Crystal & System & Method & Remark & Result \\
\hline
gaseous RuH2Cl & name: chlorodihydridoruthenium & ωB97M-V//ωB97X-D3(BJ) & not checked against measurements; a species has a lower, rearranged form; a ground state's spin is unsure & ionization energy (adiabatic, cation rearranged) 8.24 eV \\
non-crystalline SiO$_{2}$ with 4.1 surface OH groups per square nanometer & reaction O-H* + Ru(acac)2(CO)2 → O-Ru(acac)(CO)2* + Hacac (Ru(acac)2(CO)2 = bis(acetylacetonato)dicarbonylruthenium), 1.45 nm² surface unit cell, gas-phase pressure of 10 Pa & transition-state theory on optB88-vdW//r²SCAN+rVV10 & not checked against measurements; one patch of a glass that a learned potential made; the slab has a lower form & k$_{B}$ T² d ln k$_{des}$/dT for the gaseous product at 250 °C 1.95 eV; 250 °C desorption rate constant of the gaseous product, as log10(k/s⁻¹) 0.1 \\